First-principles data

formula; space group; system; method; result
Hf₄NbC₅; R3̄m; -; SevenNet-0 (machine-learned potential); volume 12 Å³ per atom
Te2P2O9; Cc; +1.5% uniaxial strain along [100]; PBEsol; "hole mass (harmonic mean over directions) 2.443 m_e; energy relative to the unstrained cell 0.965 meV/atom; uniaxial stress, positive in tension 1.708 GPa"